Computed values

cubic ordered CdTe₀.₇₅Se₀.₂₅ (P-43m), neutral Cd self-interstitial, 32-atom supercell; PBEsol; max. displacement of host atoms 0.144 Å
rhombohedral AlGaO₆Sc₂ (R3), neutral Al self-interstitial, 40-atom supercell; PBEsol; max. displacement of host atoms 1.817 Å
trigonal CdHgS₃Zn (P3m1), neutral Hg self-interstitial, (0001) biaxial strain ε = +2% (indexed on the ordered crystal's axes), 24 atoms per cell; PBE; max. displacement of host atoms 0.818 Å
rhombohedral C₃GeSn₄ (R3m), neutral C self-interstitial, 32-atom supercell; r²SCAN; max. displacement of host atoms 1.795 Å
rhombohedral CrF₃ (R-3c), neutral Cr self-interstitial, 32-atom supercell; PBEsol; max. displacement of host atoms 0.169 Å
ZrTaCN (R3m), neutral H interstitial, 28-atom cell; PBE; max. displacement of host atoms 0.144 Å
rhombohedral BaO₆SrTi₂ (R3m), neutral missing O atom (6-fold site), 30-atom supercell; PBE; max. displacement of host atoms 0.304 Å
NiAs-type PtSb (P63/mmc), neutral B interstitial, 32-atom cell; PBE; max. displacement of host atoms 1.146 Å